Computed values

compound & space group & theory & remark & mean electron effective mass [m_e] \\
\hline
Al3BSbAs3 & Amm2, orthorhombic & DFT-LDA & doubtful & 0.24 \\
MgCu2GeTe3Se & Cm & r2SCAN meta-GGA & doubtful & 0.30 \\
magnesium niobate & C2/m, monoclinic & HSE06 hybrid DFT & doubtful & 1.58 \\
Sr2AuBiO6 & C2/m, monoclinic & r2SCAN+D3(BJ)-ATM & doubtful & 0.69 \\
Cd5SSe4 & R3m & PBEsol+D3(BJ) & - & 0.06 \\
CdAl2Te4 & P-42m & r2SCAN meta-GGA & - & 0.23 \\
SrGeTa2O8 & C2/m, monoclinic & mBEEF & doubtful & 1.98 \\
AgAl2S3I & Cm, monoclinic & DFT (PBEsol) & - & 0.24 \\
SnCdHg3S5 & R3m, rhombohedral & TASK & - & 0.20 \\
TlPbTeBr & R3m & DFT (PBEsol) & - & 0.18 \\
Mg2LaTaSe6 & R-3, rhombohedral & r2SCAN meta-GGA & doubtful & 0.48 \\
Br4ICl3 & Imm2, orthorhombic & r2SCAN+D3(BJ) & - & 1.55 \\
HgB2C8P8 & P-3m1, trigonal & HSE06+D3(BJ) & - & 1.28 \\
TlCdFCl2 & P21/m, monoclinic & rVV10 & - & 0.66 \\
Ba2AsTaO6 & Fm-3m, cubic & DFT (PBEsol) & - & 0.67 \\
silver metasilicate & P21/c, monoclinic & DFT (PBEsol) & - & 0.62 \\
Sr4MgTe5 & I4/mmm, tetragonal & DFT (PBEsol) & - & 0.35 \\
HgGaAlTe3Se & P1, triclinic & r2SCAN+D3(BJ) & doubtful & 0.18 \\
YTiNO2 & I212121, orthorhombic & HSE06 hybrid DFT & - & 0.74 \\
Sn2PbSiO8 & Imm2, orthorhombic & mBEEF & - & 0.20 \\
KLaSn2O6 & Imm2, orthorhombic & DFT (PBEsol) & - & 0.41 \\
Ba3HfTi2O9 & P-3m1 & MGGAC & - & 0.71 \\
Bi4Sb2S3 & P-3m1, trigonal & r2SCAN+rVV10 & - & 0.11 \\
ordered MgS0.2Te0.8 & I-4, tetragonal & r2SCAN meta-GGA & - & 0.21 \\
LiMnCl6 & C2/m, monoclinic & r2SCAN+rVV10 & - & 2.70 \\
aluminum arsenate & Cmcm, orthorhombic & TASK & - & 0.49 \\
CdHg2ZnS4 & R3m & PBEsol+D3(BJ) & - & 0.06 \\
SrSb2Sc2O7 & R32, rhombohedral & r2SCAN+D3(BJ) & - & 1.36 \\
Be2Zn3Se4Te & R3m, rhombohedral & vdW-DF-cx & - & 0.14 \\
ordered Cd0.2Zn0.8S0.8Se0.2 & I-4m2, tetragonal & SCAN+rVV10 & - & 0.17 \\
ordered Sc2S2Te0.5Se0.5 & C2/m, monoclinic & DFT (PBEsol) & - & 0.56 \\
Na8SF6 & R-3, rhombohedral & r2SCAN meta-GGA & - & 0.50 \\